Simulation summary

At the HSE level, Co substituting for Ru in RuRh2Pd in P4/mmm (1 in 8) (remark: doubtful) shows a net spin magnetic moment per cell of 5.305 Bohr magnetons.
According to HISS, MgLaPd in No. 189 has a DOS within ~0.2 eV of EF of 0.586 states/eV per atom.
At the PET-MAD-S 1.6 (machine-learned potential) level, ScZr2Au6 in C2/m shows an atomic volume of 19 A^3/atom.
According to r2SCAN+rVV10, Ni3Pd3C2 in No. 5 (remark: doubtful: it includes the strain energy of another functional's geometry) has an energy of mixing ΔE_mix (reference states: Ni3C and Pd3C, both in space group R-3c) of 48.15 meV atom⁻¹.